With r2SCAN+rVV10, we obtain for an unsupported 5-cation-layer Hf0.5Zr0.5O2 (211) slab cleaved from the antipolar Pbca phase (indexed on a 10.0 × 5.2 × 5.1 Å cell, Hf and Zr in alternate planes, with 4 × (O replaced by 2 F) on each face per 90 Å² cell) (remark: not checked against measurements) a mean bond length of F bound to 1 cation (at the face with the lower vacuum level) of 1.91 Å, a mean Bader charge of F bound to 1 cation (at the face with the lower vacuum level) of -0.69 e, a mean bond length of F bound to 2 cations (at the face with the lower vacuum level) of 2.15 Å, a mean Bader charge of F bound to 2 cations (at the face with the lower vacuum level) of -0.76 e, a mean bond length of F bound to 3 cations (at the face with the lower vacuum level) of 2.30 Å and a mean Bader charge of F bound to 3 cations (at the face with the lower vacuum level) of -0.80 e.